First-principles data

We ran DFT-r2SCAN on a Ga atom (bonded to 4 O; 3.34 Å from the defect) at an O vacancy holding one H (charge +1; as H on metal; the missing O was bonded to 1 In and 2 Ga; nearest metals Ga at 1.7 Å, Ga at 1.8 Å, In at 2.6 Å, Ga at 3.3 Å and In at 3.7 Å) in amorphous ternary oxide containing indium and gallium in a mole ratio of 1 to 5 (remark: such values missed their lab check; a learned potential made the glass) and found that its C_Q(⁷¹Ga) is -15.3 MHz and its EFG tensor asymmetry is 0.35.